Computed values

DFT (PBE) predicts that Lu3TiH8 (No. 221) (remark: doubtful) has an excess enthalpy over a mechanical mixture of Fm-3m LuH2 and Fm-3m TiH2 of 17.87 meV per atom.